First-principles data

Compound, Space group, Case, Method, Remark, Result
ZrGa2-type TiAl2, -, "ruthenium on the titanium site (Ru_Ti), 1 in 12", SOGGA, -, "near-Fermi-level density of states (DOS, window half-width ≈ 0.4 eV) 0.523 states/eV per atom"
FeCo4Ni7(001) surface, "P-1, triclinic", 12.0 Å film, r2SCAN+rVV10, doubtful: it includes the strain energy of another functional's geometry, surface energy 2.61 J/m^2
TaMoRuCo4Rh, Amm2, -, HSE06 hybrid DFT, -, E_f 0.17 eV atom⁻¹
BaSrY2F10, "C2/m, monoclinic", -, r2SCAN meta-GGA, -, atomic volume 20.5 Å^3/atom